According to GGA-PBEsol, HfZrO4 (P21) has a ⟨d_NN⟩ (Zr site, 7-fold coordination) of 2.151 Å.